Computed values

CHGNet 0.3.0 (machine-learned potential) run on γ-trisilicon tetranitride (space group Fd-3m) finished: total energy with respect to the I-43d structure = 73.13 meV/atom